Compound & Symmetry & Method & Result \\
\hline
Mg6MnN5 & P63/mcm & r²SCAN & DOS effective mass md* of the conduction band 1.1 m₀; effective density of states at the conduction band edge at 300 K 2.9e+19 cm^-3; energy distance to the next-lowest conduction band with the same spin orientation 0.64 eV; effective mass of holes 27 m₀; density of states effective mass of holes 24 m₀; NV (300 K) 3e+21 cm^-3 \\
rhombohedral Ba2SrU3N8 & R3m, #160 & HSE06 & computed smallest valence-to-conduction band separation at the same k-point 2.52 eV; computed SOC-corrected band gap 2.14 eV; computed minimum vertical band gap in the presence of SOC 2.22 eV \\